Formula, Symmetry, Functional, Result
LiInThTe3, "Cmcm, orthorhombic", r²SCAN+rVV10, lithium electric field gradient (Vzz) -0.044 ×10²¹ V/m²; EFG asymmetry parameter η at the Li site 0.11; Li NQCC (absolute value) 0.042 MHz; highest Li NQR frequency 0.021 MHz; indium electric field gradient (Vzz) 3.20 ×10²¹ V/m²; EFG asymmetry parameter η at the In site 0.43
Ba6Au2TlI3, "C2/m, monoclinic", r²SCAN+rVV10, thallium electric field gradient (Vzz) -48.6 ×10²¹ V/m²; EFG asymmetry parameter η at the Tl site 0.28
Sc2HfRh3, "Cmmm, orthorhombic", DFT-r2SCAN, scandium electric field gradient (Vzz) -0.26 ×10²¹ V/m²; EFG asymmetry parameter η at the Sc site 0.01; Sc NQCC (absolute value) 1.37 MHz; highest Sc NQR frequency 0.294 MHz; hafnium electric field gradient (Vzz) 2.79 ×10²¹ V/m²; EFG asymmetry parameter η at the Hf site 0.00
NaAuI6, "P-1, triclinic", r²SCAN+rVV10, sodium electric field gradient (Vzz) 0.61 ×10²¹ V/m²; EFG asymmetry parameter η at the Na site 0.17; Na NQCC (absolute value) 1.53 MHz; highest Na NQR frequency 0.767 MHz